monoclinic ZrO$_{2}$ in P2$_{1}$/c, zirconium-site antimony, q = +1, without phonon-carrier scattering, orientational average by HSE06 (partly with r2SCAN force constants) + T-matrix and Boltzmann transport (remark: the same calculation in r2SCAN missed its lab check on dopants that give free carriers; the defect's scattering is probably a little low; the host's anharmonic force constants fit less well than usual) → defect concentration at which κ$_{latt}$(300 K) is 10% below its defect-free value 4.6e+19 per cm³, defect concentration at which κ$_{latt}$(300 K) is 50% below its defect-free value 8.5e+20 per cm³